Crystal, System, Functional, Remark, Internuclear distance of the oxygen-silicon bond [Å], O–V bond length to the adsorbate [Å]
OH-terminated α-cristobalite SiO2(101) bearing 4.9 single Si–OH groups per square nanometer, "surface O atom (bonded to Si, and to V of the adsorbate; 0.4 Å below the adsorbate-free surface's top heavy atom) beside the adsorbed product of the step O-VO(OiPr)2* + H → O-VO(OiPr)(OCMe2)* + H2 (earlier: VO(OiPr)3 binds at O-H and loses OiPr as iPrOH), surface coverage 0.61 nm⁻²", r²SCAN+rVV10, the product may have lower forms, 1.58, 1.88